Simulation summary

orthorhombic Rb2Tl7Br9 [Amm2] was studied in r²SCAN, where its formation energy equals -1.2 eV per atom.
Within GGA-PBE, orthorhombic CuMnVO4 [Cmcm] is found to have a density of 4.76 g/cm³, an energy above competing phases of 87 meV/atom and a cohesive energy of 5.29 eV/atom.
Within r²SCAN, orthorhombic BaSc2Se4 [Cmcm] is found to have a formation energy of -2.1 eV per atom.
orthorhombic MnVO4 [Imma] was studied in r²SCAN, where its volume equals 10 Å³ per atom.